trigonal YPt2CuSi2 [P-3m1]
functional: r²SCAN
interband ε2 at 3 eV: 7.7
interband ε2 at 5 eV: 8.9

rhombohedral BaLaRh [R-3m]
functional: r2SCAN+rVV10
interband ε2 at 3 eV: 12
interband ε2 at 5 eV: 3.5